Relaxed structures from a DFT study of interstitial H near the interface of SiO2 on Si(110)

They can include metastable forms and reference structures, such as a clean host or a free molecule. Learned potentials proposed many of the starting structures, and made any amorphous part.

A periodic cell (H7O73Si152, charge -1), relaxed in r2SCAN:
232
Lattice="10.8886 0 0 0 11.5491 0 -0.1241 0.8352 31.0585" pbc="T T T"
Si 1.521 4.092 0.526
Si 1.501 0.313 0.611
Si 7.928 2.155 0.619
Si 7.958 6.076 0.632
Si 2.865 6.044 0.676
Si 1.435 7.895 0.676
Si 2.724 9.865 0.708
Si 6.631 0.204 0.833
Si 2.909 2.196 0.762
Si 6.67 4.128 0.844
Si 8.072 9.92 0.806
Si 6.687 8.031 0.856
Si 9.499 2.195 2.429
Si 0.029 4.11 2.429
Si 9.515 6.034 2.447
Si 0.012 0.294 2.49
Si -0.008 7.952 2.553
Si 9.54 9.903 2.621
Si 4.066 6.034 2.697
Si 3.991 9.879 2.696
Si 5.347 0.244 2.763
Si 4.048 2.201 2.788
Si 5.399 4.113 2.782
Si 5.381 7.987 2.774
Si 8.181 2.188 4.45
Si 1.288 0.275 4.507
Si 1.281 4.119 4.475
Si 8.184 6.034 4.459
Si 1.292 7.956 4.536
Si 6.811 0.264 4.581
Si 2.633 2.198 4.619
Si 6.829 4.113 4.602
Si 2.65 6.035 4.56
Si 6.822 7.962 4.601
Si 2.632 9.89 4.583
Si 8.176 9.892 4.558
Si 9.489 2.187 6.421
Si 10.842 4.116 6.428
Si 9.488 6.041 6.433
Si 5.417 0.267 6.486
Si 10.848 0.266 6.456
Si 4.048 2.194 6.499
Si 5.426 4.114 6.498
Si 4.048 6.033 6.468
Si 5.418 7.96 6.496
Si 10.848 7.959 6.478
Si 4.046 9.889 6.479
Si 9.498 9.888 6.495
Si 1.331 0.264 8.382
Si 6.763 0.263 8.414
Si 2.691 2.192 8.415
Si 8.128 2.188 8.36
Si 1.323 4.114 8.362
Si 6.767 4.112 8.424
Si 2.694 6.035 8.398
Si 8.124 6.041 8.369
Si 1.333 7.96 8.401
Si 6.759 7.962 8.429
Si 2.696 9.887 8.415
Si 8.123 9.886 8.408
Si 4.044 2.189 10.34
Si 9.485 2.186 10.289
Si -0.041 4.114 10.288
Si 5.407 4.114 10.349
Si 4.045 6.037 10.333
Si 9.488 6.041 10.294
Si -0.029 7.962 10.332
Si 9.494 9.884 10.323
Si -0.035 11.812 10.307
Si 5.404 11.812 10.339
Si 5.406 7.963 10.36
Si 4.043 9.886 10.356
Si 2.671 2.189 12.25
Si 8.132 2.185 12.225
Si 1.314 4.117 12.221
Si 8.129 6.04 12.224
Si 8.136 9.888 12.249
Si 1.316 11.809 12.243
Si 6.768 4.112 12.269
Si 2.684 6.038 12.256
Si 1.323 7.965 12.277
Si 6.767 7.969 12.29
Si 2.686 9.891 12.291
Si 6.769 11.807 12.253
Si 4.059 2.179 14.149
Si 10.83 4.088 14.129
Si 9.491 6.038 14.14
Si 9.456 2.18 14.161
Si 5.412 4.103 14.206
Si 4.055 6.044 14.179
Si -0.047 7.969 14.206
Si 5.395 7.974 14.228
Si 4.03 9.896 14.246
Si 9.489 9.894 14.176
Si -0.047 11.828 14.161
Si 5.413 11.816 14.184
Si 1.38 4.078 15.988
Si 8.075 6.011 16.014
Si 2.739 2.163 16.081
Si 6.813 4.026 16.099
Si 2.646 6.047 16.063
Si 8.067 9.919 16.053
Si 1.298 11.843 16.097
Si 6.822 11.908 16.065
Si 8.329 2.188 16.213
Si 1.269 7.969 16.176
Si 6.741 7.975 16.173
Si 2.647 9.897 16.193
Si 9.49 5.912 17.858
Si 4.098 2.183 18.024
Si 5.399 4.142 18.017
Si 0.178 4.16 17.96
Si 4.013 6.033 17.964
Si 10.659 7.955 18.036
Si 9.41 9.965 17.952
Si 5.459 11.811 17.983
Si 5.319 7.949 18.11
Si 4.022 9.969 18.149
Si -0.031 11.803 18.051
Si 9.82 2.303 18.606
O 8.271 2.837 18.989
H 3.194 2.158 19.213
O 1.205 4.447 19.234
O 8.512 5.569 19.156
O 8.506 10.086 19.34
O 0.986 11.463 19.313
O 6.387 11.696 19.349
O 3.205 6.113 19.408
O 6.215 4.294 19.462
O 6.097 7.676 19.566
O 3.249 10.208 19.607
Si 7.811 4.208 19.705
H 10.332 2.225 20.037
Si 2.005 5.419 20.232
Si 7.409 10.837 20.247
Si 0.307 7.932 20.319
Si 1.856 10.607 20.354
O 1.049 6.573 20.835
O 1.133 9.238 20.813
H 9.877 7.98 20.982
Si 6.111 8.167 21.095
O 6.66 9.69 21.116
O 8.237 4.123 21.251
O 8.076 11.877 21.294
O 2.579 4.57 21.474
O 2.005 11.47 21.711
O 4.635 8.186 21.782
O 6.989 7.185 22.07
O 3.122 2.122 22.363
O 5 3.98 22.393
Si 3.4 3.706 22.526
Si 8.741 4.577 22.694
Si 7.72 0.811 22.79
O 6.624 1.989 22.83
O 9.202 6.138 22.785
Si 2.12 0.981 22.917
O 9.99 3.692 23.184
Si 8.112 7.248 23.251
O 0.744 1.676 23.423
Si 6.121 3.401 23.416
Si 4.461 8.314 23.383
O 8.435 8.841 23.431
O 9.065 1.246 23.548
O 7.419 4.345 23.628
O 7.045 11.143 23.583
O 3.219 9.259 23.759
Si 10.235 2.277 23.933
O 4.133 6.844 24.006
O 5.833 8.902 24.03
O 2.967 4.054 24.062
Si 7.247 9.682 24.187
O 2.726 11.774 24.227
H 0.409 9.211 24.464
O 0.805 10.073 24.597
Si 2.406 10.267 24.732
O 7.834 6.834 24.82
O 5.374 3.275 24.863
Si 3.917 3.795 25.355
O 10.134 2.542 25.543
Si 3.614 6.688 25.536
O 2.009 6.95 25.625
O 7.612 9.88 25.753
O 10.29 7.16 25.913
O 9.085 4.883 26.126
O 4.007 5.229 26.118
Si 8.811 6.475 26.062
O 3.27 2.673 26.308
O 2.869 10.027 26.275
H 6.734 12.235 26.263
O 4.368 7.841 26.37
Si 9.473 3.431 26.721
Si 0.811 7.026 26.705
Si 6.795 10.863 26.766
O 5.316 10.278 26.942
Si 4.075 9.28 27.052
O 8.136 2.793 27.394
O 8.127 7.034 27.415
O 1.373 1.291 27.572
Si 2.651 2.263 27.727
O 0.884 5.738 27.654
O 1.032 8.284 27.684
O 10.485 3.564 27.986
O 7.486 10.838 28.229
O 9.866 12.006 28.346
O 2.18 3.61 28.502
O 9.698 9.403 28.496
O 3.737 1.462 28.627
Si 0.798 4.447 28.598
O 3.862 8.911 28.618
O 7.362 4.945 28.694
Si 0.543 12.107 28.746
O 5.929 2.82 28.841
Si 7.45 3.346 28.757
Si 7.407 6.544 28.77
Si 0.373 9.162 28.85
O 5.9 7.139 28.854
O 1.121 10.6 28.916
Si 8.938 10.781 28.883
Si 4.755 7.997 29.623
Si 4.807 2.039 29.691
O 8.299 2.91 30.081
O 0.557 4.86 30.144
O 8.286 6.972 30.078
O 0.672 1.319 30.172
O 0.484 8.493 30.314
O 3.752 7.002 30.42
O 5.53 0.875 30.546
O 8.856 10.864 30.49
O 5.514 8.993 30.641
H 3.538 10.697 30.622
O 4.012 3.022 30.702
H 5.586 5.026 30.772

A periodic cell (H7O73Si152, net moment 1 μB), relaxed in r2SCAN:
232
Lattice="10.8886 0 0 0 11.5491 0 -0.1241 0.8352 31.0585" pbc="T T T"
Si 1.524 4.09 0.528
Si 1.501 0.311 0.606
Si 7.924 2.155 0.62
Si 7.957 6.074 0.625
Si 2.865 6.043 0.672
Si 1.435 7.893 0.672
Si 2.722 9.863 0.704
Si 6.632 0.201 0.835
Si 2.909 2.194 0.762
Si 6.667 4.128 0.841
Si 8.073 9.919 0.802
Si 6.689 8.03 0.852
Si 9.498 2.195 2.428
Si 0.027 4.109 2.429
Si 9.513 6.032 2.442
Si 0.009 0.293 2.486
Si -0.011 7.95 2.549
Si 9.54 9.902 2.619
Si 4.065 6.034 2.694
Si 3.989 9.877 2.693
Si 5.343 0.242 2.762
Si 4.048 2.199 2.788
Si 5.396 4.112 2.778
Si 5.379 7.986 2.769
Si 8.176 2.188 4.447
Si 1.285 0.274 4.503
Si 1.279 4.119 4.473
Si 8.18 6.034 4.452
Si 1.289 7.955 4.531
Si 6.809 0.263 4.578
Si 2.628 2.198 4.616
Si 6.826 4.113 4.597
Si 2.646 6.036 4.556
Si 6.819 7.962 4.597
Si 2.628 9.889 4.578
Si 8.173 9.892 4.553
Si 9.486 2.188 6.418
Si 10.837 4.118 6.425
Si 9.483 6.042 6.427
Si 5.411 0.268 6.479
Si 10.842 0.266 6.451
Si 4.043 2.195 6.495
Si 5.419 4.114 6.489
Si 4.043 6.034 6.464
Si 5.412 7.961 6.49
Si 10.843 7.959 6.472
Si 4.041 9.889 6.473
Si 9.493 9.888 6.49
Si 1.325 0.265 8.378
Si 6.756 0.264 8.406
Si 2.684 2.193 8.409
Si 8.117 2.19 8.353
Si 1.318 4.115 8.358
Si 6.759 4.115 8.414
Si 2.688 6.037 8.394
Si 8.115 6.042 8.359
Si 1.327 7.961 8.394
Si 6.751 7.963 8.423
Si 2.688 9.888 8.408
Si 8.114 9.887 8.4
Si 4.037 2.191 10.334
Si 9.479 2.188 10.279
Si 5.397 4.117 10.337
Si 10.838 4.118 10.284
Si 4.035 6.04 10.331
Si 9.477 6.044 10.283
Si -0.042 7.963 10.321
Si 4.034 9.887 10.349
Si 9.484 9.885 10.314
Si 5.395 11.812 10.329
Si 10.843 11.812 10.302
Si 5.396 7.965 10.353
Si 2.659 2.19 12.241
Si 8.112 2.188 12.209
Si 1.305 4.119 12.216
Si 8.119 6.047 12.212
Si 8.128 9.885 12.241
Si 1.307 11.81 12.237
Si 6.759 11.802 12.245
Si 6.758 4.121 12.257
Si 2.667 6.045 12.251
Si 1.304 7.966 12.266
Si 6.753 7.971 12.284
Si 2.668 9.886 12.28
Si 4.038 2.179 14.144
Si 9.488 2.187 14.122
Si -0.054 4.114 14.137
Si 9.479 6.048 14.127
Si 5.37 11.803 14.149
Si 5.37 4.119 14.168
Si 4.028 6.062 14.18
Si -0.047 7.968 14.208
Si 5.388 7.977 14.226
Si 3.997 9.883 14.241
Si 9.481 9.889 14.167
Si -0.047 11.812 14.164
Si 8.053 2.192 15.951
Si 1.385 4.085 15.996
Si 8.086 6.028 16.012
Si 2.727 2.162 16.079
Si 6.725 4.113 16.09
Si 2.658 6.049 16.097
Si 8.074 9.908 16.051
Si 1.289 11.843 16.104
Si 6.728 11.822 16.064
Si 1.262 7.963 16.186
Si 6.735 7.978 16.174
Si 2.636 9.892 16.205
Si 9.487 5.92 17.867
Si 4.067 2.175 18.029
Si 5.379 4.119 18.048
Si 0.235 4.216 17.996
Si 4.032 6.044 18.011
Si 9.388 9.965 17.97
Si 5.418 11.8 18.017
Si 5.338 7.955 18.12
Si 10.659 7.963 18.05
Si -0.038 11.797 18.06
Si 4.001 9.947 18.169
Si 10.032 2.337 18.858
O 8.437 2.813 18.927
O 8.493 5.547 19.142
H 3.164 2.161 19.218
O 1.296 4.539 19.22
O 8.484 10.084 19.348
O 1.009 11.487 19.299
O 6.278 4.148 19.446
O 6.383 11.71 19.351
O 3.265 6.188 19.471
O 6.116 7.685 19.569
O 3.221 10.164 19.621
Si 7.873 4.147 19.684
H 10.515 2.25 20.269
Si 2.053 5.487 20.275
Si 0.282 7.95 20.342
Si 7.394 10.843 20.261
Si 1.844 10.617 20.366
O 1.061 9.284 20.824
O 1.065 6.62 20.861
H 9.84 7.963 20.977
Si 6.109 8.168 21.106
O 6.639 9.7 21.121
O 8.33 4.043 21.216
O 8.075 11.89 21.289
O 2.588 4.608 21.504
O 2.011 11.491 21.704
O 4.632 8.175 21.784
O 6.996 7.18 22.06
O 3.107 2.142 22.35
O 5.002 3.979 22.388
Si 3.404 3.718 22.545
Si 8.768 4.558 22.673
O 9.204 6.125 22.738
Si 7.72 0.81 22.798
O 6.612 1.976 22.831
Si 2.127 0.991 22.924
O 10.016 3.696 23.202
Si 8.123 7.232 23.24
O 0.745 1.667 23.43
Si 6.123 3.396 23.41
Si 4.463 8.309 23.39
O 8.445 8.825 23.424
O 9.066 1.261 23.539
O 7.427 4.339 23.573
O 7.065 11.128 23.578
O 3.231 9.266 23.76
Si 10.243 2.275 23.95
O 4.131 6.839 24.008
O 5.846 8.889 24.02
O 2.98 4.051 24.082
Si 7.26 9.666 24.188
O 2.749 11.779 24.218
H 0.391 9.246 24.583
O 0.816 10.106 24.573
Si 2.417 10.275 24.733
O 7.854 6.806 24.803
O 5.394 3.288 24.864
Si 3.936 3.797 25.373
Si 3.62 6.687 25.543
O 10.137 2.525 25.556
O 2.015 6.941 25.632
O 7.621 9.865 25.753
O 10.297 7.15 25.91
O 9.092 4.869 26.123
O 4.024 5.232 26.129
Si 8.82 6.46 26.06
H 6.756 12.226 26.247
O 3.296 2.669 26.32
O 2.869 10.028 26.275
O 4.375 7.849 26.363
Si 9.475 3.42 26.733
Si 0.815 7.017 26.711
Si 6.804 10.858 26.761
O 5.32 10.284 26.928
Si 4.081 9.285 27.05
O 8.134 2.786 27.399
O 8.125 7.023 27.404
O 1.377 1.29 27.567
Si 2.657 2.258 27.733
O 0.881 5.732 27.661
O 1.032 8.282 27.68
O 10.486 3.556 27.995
O 7.487 10.835 28.226
O 9.868 12.004 28.342
O 2.183 3.607 28.504
O 9.699 9.401 28.495
O 3.735 1.452 28.637
Si 0.8 4.44 28.604
O 3.867 8.914 28.615
O 7.359 4.94 28.692
Si 0.546 12.105 28.741
O 5.927 2.814 28.843
Si 7.447 3.342 28.759
Si 7.406 6.54 28.764
O 5.9 7.138 28.849
Si 0.373 9.161 28.848
O 1.123 10.598 28.914
Si 8.94 10.78 28.881
Si 4.756 7.997 29.619
Si 4.807 2.034 29.696
O 8.297 2.908 30.084
O 0.558 4.853 30.149
O 8.285 6.969 30.071
O 0.674 1.318 30.168
O 0.484 8.49 30.312
O 3.751 7.003 30.416
O 8.856 10.866 30.488
O 5.531 0.87 30.551
O 5.515 8.992 30.639
H 3.541 10.695 30.621
O 4.014 3.018 30.707
H 5.58 5.025 30.77

A periodic cell (H7O73Si152, net moment 1 μB), relaxed in r2SCAN:
232
Lattice="10.8886 0 0 0 11.5491 0 -0.1241 0.8352 31.0585" pbc="T T T"
Si 1.536 4.093 0.526
Si 1.517 0.314 0.603
Si 7.942 2.151 0.62
Si 7.985 6.075 0.639
Si 2.878 6.04 0.689
Si 1.45 7.895 0.672
Si 2.739 9.865 0.697
Si 6.64 0.205 0.829
Si 2.923 2.197 0.754
Si 6.69 4.128 0.839
Si 8.088 9.928 0.808
Si 6.718 8.03 0.868
Si 9.514 2.2 2.426
Si 0.042 4.114 2.425
Si 9.537 6.04 2.449
Si 0.027 0.3 2.48
Si 0.008 7.96 2.55
Si 9.557 9.912 2.62
Si 4.081 6.044 2.702
Si 4.005 9.885 2.686
Si 5.354 0.252 2.756
Si 4.062 2.211 2.779
Si 5.412 4.122 2.771
Si 5.396 7.996 2.774
Si 8.19 2.201 4.44
Si 1.303 0.288 4.492
Si 1.295 4.131 4.465
Si 8.196 6.048 4.452
Si 1.305 7.971 4.53
Si 6.823 0.277 4.57
Si 2.644 2.212 4.607
Si 6.842 4.127 4.588
Si 2.659 6.049 4.555
Si 6.837 7.976 4.598
Si 2.644 9.903 4.571
Si 8.188 9.906 4.551
Si 10.857 0.286 6.434
Si 9.5 2.206 6.408
Si 10.851 4.136 6.414
Si 9.499 6.061 6.424
Si 5.426 0.287 6.471
Si 4.061 2.215 6.484
Si 5.435 4.135 6.478
Si 4.06 6.054 6.456
Si 5.427 7.98 6.486
Si 10.856 7.98 6.468
Si 4.059 9.909 6.462
Si 9.508 9.909 6.486
Si 8.13 2.214 8.339
Si 1.335 4.139 8.343
Si 1.344 0.289 8.352
Si 6.768 0.29 8.398
Si 2.7 2.217 8.396
Si 6.774 4.141 8.401
Si 2.702 6.062 8.378
Si 8.13 6.067 8.355
Si 1.343 7.987 8.386
Si 6.767 7.988 8.417
Si 2.705 9.912 8.393
Si 8.127 9.913 8.393
Si -0.03 0.292 10.266
Si 5.408 0.293 10.322
Si 4.049 2.221 10.324
Si 9.495 2.215 10.258
Si -0.037 4.145 10.262
Si 5.41 4.146 10.321
Si 4.05 6.071 10.309
Si 9.496 6.075 10.277
Si -0.027 7.997 10.311
Si 5.412 7.996 10.345
Si 4.048 9.916 10.333
Si 9.5 9.917 10.302
Si 2.668 2.222 12.228
Si 8.132 2.219 12.185
Si 1.312 4.154 12.194
Si 6.78 4.154 12.231
Si 2.669 6.083 12.214
Si 8.138 6.082 12.207
Si 8.153 9.92 12.234
Si 1.313 11.841 12.197
Si 6.78 11.834 12.233
Si 1.313 8.005 12.258
Si 6.778 8.01 12.271
Si 2.681 9.924 12.257
Si 4.069 2.216 14.119
Si 9.496 2.215 14.094
Si -0.053 4.151 14.111
Si 5.382 4.168 14.129
Si 4.052 6.11 14.112
Si 9.478 6.093 14.138
Si -0.03 11.843 14.128
Si 5.407 11.842 14.149
Si -0.036 8.005 14.207
Si 5.402 8.02 14.202
Si 4.023 9.928 14.208
Si 9.482 9.919 14.179
Si 1.449 4.138 15.921
Si 8.107 2.258 15.98
Si 6.73 4.167 16.043
Si 2.704 6.096 16.021
Si 8.072 6.101 16.031
Si 1.339 11.887 16.041
Si 2.772 2.204 16.058
Si 8.06 9.913 16.071
Si 6.752 11.863 16.077
Si 1.29 7.995 16.179
Si 6.66 8.016 16.207
Si 2.658 9.926 16.162
Si 9.547 2.407 17.812
Si 0.154 4.199 17.805
Si 10.698 11.942 17.762
Si 9.53 5.999 17.858
Si 9.444 9.998 17.944
Si 4.101 2.215 18.022
Si 5.432 4.15 18.022
Si 3.978 6.003 17.988
Si 5.424 11.82 18.031
Si 10.744 8.021 18.101
Si 5.22 7.97 18.189
Si 3.917 10.021 18.184
O 8.589 2.788 19.108
H 3.188 2.218 19.204
O 1.016 4.167 19.232
O 8.616 5.545 19.167
O 2.988 5.939 19.31
O 8.55 10.152 19.329
O 6.376 4.177 19.386
O 6.404 11.733 19.362
O 2.95 10.391 19.497
O 6.052 7.691 19.608
Si 7.961 4.161 19.707
O 0.449 11.08 20.039
Si 1.857 5.181 20.177
Si 7.441 10.87 20.245
Si 0.403 7.819 20.408
Si 1.817 10.405 20.652
H 10.673 11.378 20.671
O 0.868 6.305 20.786
O 1.494 8.867 21.039
H 9.99 8.068 21.062
Si 6.117 8.207 21.133
O 6.703 9.714 21.102
O 8.288 4.101 21.267
O 8.142 11.889 21.297
O 2.527 4.369 21.392
O 4.644 8.289 21.823
O 2.128 11.288 21.957
O 6.988 7.211 22.092
O 4.986 3.943 22.344
O 3.171 2.021 22.426
Si 3.396 3.625 22.505
Si 8.756 4.578 22.717
Si 7.744 0.818 22.797
O 6.645 1.989 22.806
O 9.199 6.143 22.789
Si 2.164 0.929 23.057
O 10.005 3.695 23.217
Si 8.116 7.254 23.276
O 0.753 1.651 23.411
Si 6.115 3.396 23.387
Si 4.48 8.364 23.435
O 8.46 8.842 23.457
O 9.087 1.25 23.557
O 7.405 4.351 23.608
O 7.069 11.141 23.567
O 3.27 9.322 23.862
Si 10.259 2.275 23.96
O 2.956 4.039 24.02
O 4.136 6.878 24.004
O 5.874 8.907 24.07
Si 7.282 9.697 24.216
O 2.708 11.807 24.427
H 0.409 9.2 24.657
O 0.818 10.068 24.66
O 5.357 3.268 24.823
O 7.839 6.825 24.835
Si 2.412 10.269 24.857
Si 3.902 3.79 25.325
Si 3.616 6.695 25.533
O 10.168 2.529 25.564
O 2.014 6.973 25.621
O 7.648 9.928 25.772
O 10.302 7.151 25.905
O 9.101 4.869 26.121
O 3.995 5.222 26.081
Si 8.826 6.462 26.072
O 3.26 2.675 26.284
H 6.679 12.242 26.279
O 4.381 7.82 26.391
O 2.858 9.994 26.389
Si 9.492 3.423 26.737
Si 0.819 7.017 26.709
Si 6.792 10.877 26.79
O 5.337 10.236 26.964
Si 4.096 9.245 27.106
O 8.152 2.78 27.395
O 8.153 7.027 27.425
O 1.393 1.277 27.565
O 0.908 5.713 27.629
Si 2.666 2.255 27.715
O 1.016 8.264 27.701
O 10.496 3.559 28.002
O 7.49 10.874 28.248
O 9.882 12.012 28.341
O 2.197 3.598 28.498
O 9.691 9.41 28.502
O 3.767 1.463 28.602
Si 0.82 4.44 28.597
O 7.411 4.935 28.701
O 3.881 8.869 28.662
Si 0.559 12.101 28.742
O 5.947 2.829 28.84
Si 7.473 3.336 28.762
Si 7.441 6.534 28.784
O 5.93 7.116 28.873
Si 0.364 9.158 28.86
O 1.123 10.59 28.92
Si 8.948 10.798 28.89
Si 4.823 2.042 29.681
Si 4.788 7.963 29.656
O 8.318 2.891 30.085
O 0.584 4.873 30.137
O 8.32 6.971 30.087
O 0.694 1.321 30.164
O 0.478 8.492 30.325
O 5.545 0.878 30.539
O 3.792 6.965 30.452
O 8.877 10.883 30.497
H 3.556 10.699 30.613
O 4.02 3.02 30.69
O 5.542 8.978 30.656
H 5.612 5.023 30.762

A periodic cell (H7O73Si152, charge +1), relaxed in r2SCAN:
232
Lattice="10.8886 0 0 0 11.5491 0 -0.1241 0.8352 31.0585" pbc="T T T"
Si 1.52 4.104 0.533
Si 1.491 0.323 0.605
Si 7.921 2.165 0.616
Si 7.956 6.087 0.637
Si 2.863 6.054 0.674
Si 1.434 7.906 0.674
Si 2.72 9.877 0.697
Si 6.627 0.213 0.821
Si 2.899 2.204 0.76
Si 6.667 4.138 0.839
Si 8.069 9.93 0.808
Si 6.685 8.042 0.853
Si 9.5 2.206 2.421
Si 0.025 4.122 2.427
Si 9.517 6.046 2.443
Si 0.008 0.304 2.485
Si -0.009 7.964 2.548
Si 9.54 9.915 2.619
Si 4.069 6.047 2.689
Si 3.99 9.891 2.684
Si 5.346 0.254 2.752
Si 4.05 2.211 2.778
Si 5.396 4.124 2.773
Si 5.378 8 2.767
Si 8.182 2.201 4.44
Si 8.185 6.048 4.449
Si 1.292 0.288 4.497
Si 1.286 4.132 4.465
Si 2.651 6.049 4.548
Si 1.297 7.97 4.525
Si 6.815 0.277 4.567
Si 2.635 2.211 4.608
Si 6.833 4.126 4.586
Si 6.826 7.976 4.59
Si 2.634 9.904 4.571
Si 8.177 9.906 4.551
Si 10.852 0.281 6.445
Si 9.498 2.202 6.409
Si 10.847 4.132 6.416
Si 4.057 6.048 6.449
Si 9.495 6.056 6.418
Si 5.422 0.283 6.469
Si 4.056 2.209 6.483
Si 5.431 4.128 6.478
Si 5.422 7.975 6.482
Si 10.853 7.974 6.464
Si 4.054 9.905 6.461
Si 9.505 9.903 6.483
Si 8.134 2.204 8.344
Si 1.335 4.13 8.345
Si 8.131 6.058 8.35
Si 1.343 0.279 8.366
Si 6.773 0.28 8.394
Si 2.699 2.207 8.397
Si 6.777 4.129 8.398
Si 2.703 6.051 8.375
Si 1.345 7.976 8.38
Si 6.769 7.979 8.411
Si 2.705 9.903 8.395
Si 8.13 9.903 8.392
Si -0.024 0.277 10.291
Si 5.414 0.279 10.316
Si 4.055 2.205 10.318
Si 9.504 2.202 10.267
Si -0.03 4.133 10.27
Si 5.416 4.13 10.317
Si 4.058 6.055 10.302
Si 9.502 6.06 10.269
Si -0.017 7.979 10.307
Si 5.417 7.98 10.34
Si 4.057 9.903 10.332
Si 9.508 9.9 10.301
Si 2.679 2.203 12.226
Si 8.142 2.2 12.195
Si 1.33 4.136 12.2
Si 6.788 4.131 12.225
Si 2.696 6.058 12.218
Si 8.145 6.06 12.197
Si 1.336 7.983 12.249
Si 8.156 9.901 12.226
Si 1.33 11.82 12.227
Si 6.788 11.817 12.226
Si 6.785 7.989 12.265
Si 2.699 9.905 12.264
Si 4.07 2.186 14.119
Si 9.52 2.197 14.102
Si -0.027 4.128 14.124
Si 5.41 4.117 14.135
Si 4.083 6.073 14.121
Si 9.502 6.065 14.116
Si 5.422 11.826 14.144
Si -0.021 7.982 14.185
Si 5.418 7.998 14.2
Si 4.04 9.909 14.216
Si 9.499 9.896 14.161
Si -0.024 11.819 14.157
Si 8.211 2.207 16.039
Si 1.456 4.111 15.959
Si 6.785 4.1 16.038
Si 2.714 6.072 16.017
Si 8.081 6.054 15.987
Si 8.083 9.908 16.048
Si 2.764 2.166 16.057
Si 1.321 11.85 16.101
Si 6.788 11.858 16.059
Si 1.304 7.973 16.15
Si 6.713 7.991 16.18
Si 2.673 9.903 16.173
Si 9.508 5.938 17.811
Si 9.631 2.338 17.947
Si 0.183 4.192 17.869
Si 4.034 5.998 17.946
Si 9.427 9.956 17.945
Si 4.11 2.186 17.999
Si 5.441 4.114 17.974
Si 10.694 7.958 18.009
Si -0.053 11.824 18.035
Si 5.454 11.806 17.995
Si 5.298 7.944 18.142
Si 3.996 9.977 18.157
O 8.593 5.526 19.138
H 3.217 2.198 19.198
O 8.613 2.773 19.188
O 1.014 4.332 19.312
O 3.104 5.965 19.308
O 6.425 11.725 19.345
O 6.354 4.131 19.36
O 8.539 10.081 19.352
O 0.848 11.603 19.407
O 6.116 7.676 19.58
O 3.136 10.283 19.556
Si 7.931 4.157 19.694
Si 1.93 5.334 20.203
Si 7.421 10.826 20.224
Si 0.297 7.907 20.293
Si 1.762 10.65 20.341
O 1.057 6.554 20.811
O 1.057 9.263 20.775
H 9.862 7.923 20.952
Si 6.126 8.176 21.105
O 6.658 9.711 21.117
O 8.165 4.183 21.277
O 8.095 11.868 21.306
O 2.574 4.513 21.439
O 1.932 11.463 21.735
O 4.644 8.188 21.779
O 7.027 7.215 22.081
O 3.156 2.087 22.33
O 5.033 3.906 22.365
Si 3.42 3.678 22.496
Si 8.68 4.628 22.706
Si 7.695 0.758 22.781
O 9.233 6.151 22.821
Si 2.162 0.971 22.916
O 6.877 2.09 22.974
O 9.845 3.585 23.144
Si 8.142 7.283 23.268
Si 4.427 8.31 23.377
O 8.428 8.892 23.444
O 0.791 1.714 23.455
Si 6.138 3.459 23.463
O 9.254 0.992 23.558
O 7.033 11.149 23.618
H 9.758 11.706 23.632
O 7.367 4.486 23.659
O 3.178 9.255 23.737
Si 10.322 2.331 23.99
O 2.98 4.028 24.025
O 4.112 6.841 23.994
O 5.796 8.917 24.028
Si 7.207 9.663 24.229
O 2.748 11.769 24.222
O 0.769 10.158 24.551
H 0.332 9.318 24.719
Si 2.392 10.267 24.73
O 7.849 6.893 24.831
O 5.366 3.273 24.873
Si 3.894 3.789 25.354
Si 3.6 6.694 25.533
O 10.08 2.537 25.555
O 1.999 6.962 25.622
O 7.593 9.896 25.775
O 10.295 7.192 25.908
O 9.098 4.904 26.092
O 3.983 5.226 26.098
Si 8.82 6.506 26.077
O 3.232 2.664 26.283
O 4.366 7.849 26.348
O 2.831 9.999 26.263
H 6.734 12.245 26.29
Si 0.811 7.039 26.717
Si 9.443 3.47 26.755
Si 6.766 10.874 26.803
O 5.278 10.302 26.909
Si 4.057 9.277 27.052
O 8.106 2.819 27.383
O 8.134 7.048 27.423
O 1.344 1.302 27.558
O 0.868 5.741 27.644
Si 2.632 2.261 27.724
O 1.029 8.301 27.682
O 10.476 3.58 27.985
O 7.461 10.826 28.254
O 9.842 12.01 28.332
O 2.172 3.621 28.479
O 9.689 9.41 28.482
O 3.725 1.463 28.608
Si 0.796 4.46 28.606
O 3.855 8.912 28.611
O 7.352 4.96 28.668
Si 0.52 12.117 28.745
O 5.899 2.837 28.818
Si 7.417 3.363 28.761
Si 7.399 6.558 28.778
O 5.894 7.156 28.837
Si 0.362 9.174 28.856
O 1.106 10.613 28.904
Si 8.927 10.782 28.893
Si 4.75 8.003 29.626
Si 4.789 2.047 29.683
O 8.278 2.92 30.067
O 0.556 4.872 30.144
O 8.282 6.979 30.077
O 0.657 1.335 30.163
O 0.475 8.502 30.312
O 3.745 7.005 30.41
O 5.53 0.889 30.528
O 8.865 10.868 30.494
O 5.512 9.002 30.634
H 3.531 10.711 30.608
O 3.988 3.029 30.683
H 5.589 5.035 30.76
